CsMg4B3N6 (space group P21/c) by DFT (r2SCAN) -> elongation of the equilibrium shape 1.64, flatness of the equilibrium shape 5.76, share of the equilibrium shape on its main form of face 78 %, mean surface energy of the equilibrium shape 0.28 J/m², formation energy of a 5 nm particle -0.946 eV per atom, sphericity of the equilibrium shape 0.50
orthorhombic CaGe2O5 by DFT (r2SCAN) -> elongation of the equilibrium shape 1.02, flatness of the equilibrium shape 1.23, share of the equilibrium shape on its main form of face 26 %, mean surface energy of the equilibrium shape 1.22 J/m², formation energy of a 5 nm particle -2.181 eV per atom, sphericity of the equilibrium shape 0.96
La10Os7Ir3Si10 (space group P21) by DFT (r2SCAN) -> elongation of the equilibrium shape 1.03, flatness of the equilibrium shape 1.01, mean surface energy of the equilibrium shape 1.30 J/m², formation energy of a 5 nm particle -0.523 eV per atom, sphericity of the equilibrium shape 0.94
SrCaCrF7 (space group Pnma) by r²SCAN+U -> elongation of the equilibrium shape 1.06, flatness of the equilibrium shape 1.65, share of the equilibrium shape on its main form of face 44 %, mean surface energy of the equilibrium shape 0.58 J/m², formation energy of a 5 nm particle -3.711 eV per atom, sphericity of the equilibrium shape 0.88
ScTa2O6 (space group P321) by DFT (r2SCAN) -> elongation of the equilibrium shape 1.02, flatness of the equilibrium shape 1, mean surface energy of the equilibrium shape 1.20 J/m², formation energy of a 5 nm particle -3.076 eV per atom, sphericity of the equilibrium shape 0.96
Ca2RuO4 (space group P21/c) by DFT (r2SCAN) -> elongation of the equilibrium shape 1.04, flatness of the equilibrium shape 1.16, share of the equilibrium shape on its main form of face 30 %, mean surface energy of the equilibrium shape 1.14 J/m², formation energy of a 5 nm particle -2.260 eV per atom, sphericity of the equilibrium shape 0.91
Mn5GeB2 (space group I4/mcm) by DFT (r2SCAN) -> elongation of the equilibrium shape 1, flatness of the equilibrium shape 1.16, share of the equilibrium shape on its main form of face 37 %, mean surface energy of the equilibrium shape 1.89 J/m², formation energy of a 5 nm particle -0.098 eV per atom, sphericity of the equilibrium shape 0.96
α-PbO2 by DFT (r2SCAN) -> elongation of the equilibrium shape 1.13, flatness of the equilibrium shape 1.12, share of the equilibrium shape on its main form of face 37 %, mean surface energy of the equilibrium shape 0.92 J/m², formation energy of a 5 nm particle -0.861 eV per atom, sphericity of the equilibrium shape 0.93